Simulation summary

Calculations on HfZrAsP [R3m] with MS0 yield a DOS within ~0.4 eV of EF of 0.193 states/eV per atom.
With r2SCAN meta-GGA, we obtain for AgZnGa [P3m1] (remark: doubtful) a DOS within ~0.4 eV of EF of 0.322 states/eV per atom.
With WC, we obtain for W substituting for Nb in NbCo4Ni [F-43m] (1 in 4) a DOS within ~0.4 eV of EF of 1.476 states/eV per atom, a spin polarization near the Fermi level of -54.38 %, a total spin magnetic moment of the cell of 16.37 μ_B and a maximum local spin moment of 1.057 μ_B.
Calculations on Ta₃Ni intermetallic [Pm3̄n] with HSE12 yield a DOS within ~0.4 eV of EF of 0.693 states/eV per atom.
With HSE03, we obtain for La₃Sn₄Bi intermetallic [I4/mcm] a DOS within ~0.4 eV of EF of 0.490 states/eV per atom.
With r2SCAN meta-GGA, we obtain for a neutral nickel-site vacancy in Ni₃Zn₄ intermetallic [P6₃/m] (calculated in a cell of 28 atoms) a DOS within ~0.4 eV of EF of 0.524 states/eV per atom.
Calculations on LaZr₂Ir₂ intermetallic [I4/mmm] with DFT (PBEsol) yield a DOS within ~0.4 eV of EF of 0.746 states/eV per atom.
With r2SCAN meta-GGA, we obtain for a neutral Pt vacancy in CaPdPtGe2 [I-4m2] (25-atom cell) a DOS within ~0.4 eV of EF of 0.472 states/eV per atom.
With HSE06 hybrid DFT, we obtain for a neutral H interstitial in ScPt12Sn3 [P4/mmm] (32-atom cell) a DOS within ~0.4 eV of EF of 0.289 states/eV per atom.
With HISS, we obtain for Hg substituting for Au in Au3In4 [I-43d] (1 in 12) a DOS within ~0.4 eV of EF of 0.265 states/eV per atom.
Calculations on Hf3Zr3NbN7 [Cm] with DFT-LDA yield a DOS within ~0.4 eV of EF of 0.323 states/eV per atom.
Calculations on In3GaN2As2 [Amm2] with DFT-LDA yield a DOS within ~0.4 eV of EF of 0.155 states/eV per atom.
With HSE06 hybrid DFT, we obtain for a neutral silver-site vacancy (site 1 of 4) in Ag₉Zn₂Al intermetallic [P4/mmm] (calculated in a cell of 24 atoms) (remark: doubtful) a DOS within ~0.4 eV of EF of 0.232 states/eV per atom.
Calculations on a neutral Ga interstitial in BaGa [P63/mmc] (24-atom cell) with HSEsol (remark: doubtful) yield a DOS within ~0.4 eV of EF of 0.653 states/eV per atom.
With HSE06 hybrid DFT, we obtain for molybdenum replacing germanium in hafnium germanide Hf₃Ge₂ [P4/mbm] (on 1 of 12 sublattice sites) a DOS within ~0.4 eV of EF of 0.462 states/eV per atom.
With r2SCAN meta-GGA, we obtain for tin replacing indium (site 2 of 2) in indium gallium antimonide InGaSb₂ [C222] (on 1 of 9 sublattice sites) (remark: doubtful: the cells may differ in a second way, such as a distortion that only some of them made, so their differences needn't come from the stated change) a DOS within ~0.4 eV of EF of 0.405 states/eV per atom.